Computed values

DFT-HSE06 gives K2NiTe2 (Immm) a calculated band gap of 1.28 eV. DFT-r2SCAN predicts that LaNi3CuAl (P2/m) has a net magnetic moment of 0.00 μB/atom. DFT-r2SCAN gives lithium aluminum telluride (Pna2_1) a net magnetic moment of 0.00 μB/atom. DFT-r2SCAN gives lithium orthosilicate (Cm) a volume of 9.1 Å³/atom. r2SCAN+rVV10 predicts that TlC19F5 (P3) has a density of 3.24 g/cm³, an energy above competing phases of 29 meV/atom and a cohesive energy of 6.66 eV/atom. optB86b-vdW gives YAgTe2 (P3m1) a calculated band gap of 1.01 eV. DFT-PBE gives sodium hafnate (C2/m) a volume of 12.7 Å³/atom. DFT-r2SCAN gives VMn2Ru4Sn (P4/mmm) a net magnetic moment of 0.00 μB/atom. r2SCAN+U gives CaVO3 (C2/c) a calculated least direct gap of 0.28 eV. DFT-r2SCAN gives Mn2Pt5Zn (P4/mmm) a formation energy of -0.56 eV/atom. r2SCAN+rVV10 predicts that K2PtS2 (P-62m) has a formation energy of -1.03 eV/atom. r2SCAN+U gives FeOsO4 (P2/c) a bulk modulus of 215 GPa. r2SCAN+D4 predicts that Cl2·H2O (P2_1) has a volume of 16.7 Å³/atom. r2SCAN+U predicts that NaMnB2O5 (C2/c) has a density of 3.16 g/cm³ and an energy above competing phases of 11 meV/atom. DFT-r2SCAN predicts that Sr2YRuO6 (P21/c) has a density of 5.60 g/cm³, an energy above competing phases of -25 meV/atom and a cohesive energy of 5.84 eV/atom. DFT-PBE predicts that Mg2U2N5 (Cmmm) has a density of 7.13 g/cm³, a cohesive energy of 5.67 eV/atom and a states at Fermi level of 0.52 per eV per atom. r2SCAN+U gives γ-MnO2 (C2/m) a net magnetic moment of 0.33 μB/atom. DFT-PBE predicts that K4BaAs2 (P-4m2) has a formation energy of -0.34 eV/atom. r2SCAN+rVV10 gives B2 ScCu (Pm-3m) a formation energy of -0.26 eV/atom. DFT-HSE06 predicts that CsRb2Bi (P6_3mc) has a calculated band gap of 0.31 eV. DFT-r2SCAN predicts that ZrRhSn (P-62m) has a spin polarisation of the current, negative for the minority spin of 0.0 %. DFT-r2SCAN predicts that ThPb (P2_13) has a formation energy of -0.28 eV/atom. r2SCAN+rVV10 gives Tl2Pt3Se4 (Immm) a volume of 23.0 Å³/atom. DFT-HSE06 predicts that YCdSbTe (P3m1) has a calculated least direct gap of 1.35 eV and a density of 5.77 g/cm³. DFT-r2SCAN gives Ba2FeIF6 (P4/mmm) a magnetisation μ0M in r2SCAN of 0.00 T. r2SCAN+U predicts that V3O4 (P-1) has a largest atomic moment of 1.92 μB, a magnetisation of 0.00 T, a size of the spin polarisation at Fermi level of 0.0 % and a lead of parallel spins over the best other order of -92 meV per magnetic atom. DFT-r2SCAN gives Ce2Re3Si5 (P4/mnc) a net magnetic moment of 0.00 μB/atom. DFT-r2SCAN gives Be3SeS2 (P3m1) a net magnetic moment of 0.00 μB/atom. r2SCAN+rVV10 predicts that RbTl4Cl5 (R-3m) has a net magnetic moment of 0.00 μB/atom. DFT-r2SCAN gives RbCaAs (P4/nmm) an electronic permittivity by r2SCAN of 5.20. r2SCAN+rVV10 predicts that Tl2PdI4Cl2 (Pc) has a formation energy of -0.61 eV/atom. DFT-PBE predicts that ErFe2B2 (I4/mmm) has a density of 8.34 g/cm³, an energy above competing phases of 0 meV/atom and a states at Fermi level of 0.54 per eV per atom.